Computed values

r²SCAN+rVV10 gives CoTe2 (P6_3mc) a number of 3d electrons per cobalt atom in filled states of 8.0, a normalized first moment of the occupied Co 3d projected density of states about EF of -1.59 eV, a number of 5s electrons per tellurium atom in filled states of 1.9, a normalized first moment of the occupied Te 5s projected density of states about EF of -11.43 eV, a number of 5p electrons per tellurium atom in filled states of 4.2 and a normalized first moment of the occupied Te 5p projected density of states about EF of -3.22 eV.
r²SCAN+rVV10 gives C9H7Br2NO2 (Cc) an electron m* (∥ b) of 2.2 m0, a me* at 16° from c of 15 m0 and a conduction-band effective mass 16° off the bc-plane normal of 40 m0.
r2SCAN predicts that the 99Ru Mössbauer spectrum of K4O4Ru (I4/m) has a δ(Ru) relative to metallic Ru of 0.36 mm/s, a ruthenium nuclear quadrupole coupling e²Qq of 0.06 mm/s, a principal EFG component Vzz at the Ru site of 0.72 ×10²¹ V/m² and an electric field gradient asymmetry η at the ruthenium nucleus of 0.00.
r2SCAN gives Ba4RhGa3 (Pmm2) (remark: metallic, and in good metals electrons carry most of the heat) a Pugh's ratio B/G of 2.36, a longitudinal wave speed cL of 2.66 km/s, a transverse wave speed cT of 1.38 km/s, a Debye velocity of 1.55 km/s, a characteristic Debye temperature Θ of 143 K and a κL,min of 0.29 W/(m·K).
r2SCAN predicts that Eu2O7Re2 (Ima2) has a Eu-5d N(EF) per eV per Eu atom of 0.041, a Eu-4f N(EF) per eV per Eu atom of 3.44, a Re-5d N(EF) per eV per Re atom of 0.29 and an O-2p N(EF) per eV per O atom of 0.083.
r2SCAN gives B5Ca2Os3 (C2) an ε1 at 633 nm of 9.6 and an imaginary part of the dielectric function at 633 nm of 11.
r2SCAN predicts that BaN8OSi6 (Imm2) has an average QTAIM charge of Ba of 1.60 e, an average QTAIM charge of Si of 3.21 e, an average QTAIM charge of O of -1.71 e and an average QTAIM charge of N of -2.39 e.
r²SCAN+rVV10 shifted to the HSE06 gap gives Ag3As11 (Cm) a calculated E_onset − Eg of 0.69 eV, a direct absorption onset at α = 10 μm⁻¹ of 1.89 eV, a direct absorption coefficient at 589 nm of 22 per μm and a theoretical maximum power conversion efficiency of a 0.5 μm thick solar cell from direct absorption of 15.1 %.
r²SCAN+rVV10 gives BrCl2Cu2Rb (P2_1/m) a dNN(Cu–Cl) of 2.31 Å, a dNN(Cu–Br) of 2.51 Å and a dNN(Rb–Cl) of 3.27 Å.
r²SCAN+rVV10 predicts that La3Sb2Sc (Immm) (remark: metallic, and in good metals electrons carry most of the heat) has a Pugh's ratio B/G of 2.02, a longitudinal wave speed cL of 3.81 km/s, a transverse wave speed cT of 2.08 km/s, a Debye velocity of 2.32 km/s, a characteristic Debye temperature Θ of 220 K and a κL,min of 0.45 W/(m·K).
r2SCAN gives BiCSc2Y (P4/mmm) a density of electronic states at εF of 0.66 per eV per atom.
r2SCAN predicts that Pd5SnTi6 (Immm) has a magnetic moment of 0.00 μB per atom.
r2SCAN predicts that CoMoTa2 (P4/mmm) has a perceptual lightness L* of 80, an a* (CIELAB colour) of 1, a b* (CIELAB color) of -1 and a C* value in CIELAB color space of 2.
r2SCAN predicts that Cu2Sn (Fd-3m) has a ratio of absorption cross-section to particle volume for a small sphere suspended in water at wavelengths of 400 to 700 nm of 10 μm²/μm³ and a ratio of absorption cross-section to particle volume for a small sphere suspended in water at wavelengths of 700 to 1350 nm of 3.1 μm²/μm³.
r²SCAN+U gives CoMgO7P2 (P-1) an avg. spin mag. moment per Co (own + induced) of 3 μ_B.
r2SCAN predicts that YbPtO3 (Cmcm) has a ρλ along the worst axis of 273 ×10⁻¹⁶ Ω m².